According to r²SCAN+rVV10, a disordered solid solution of Mo₀.₁₀₃W₀.₈₉₇S₂ (R3m) has an enthalpy of formation of -0.92 eV atom⁻¹.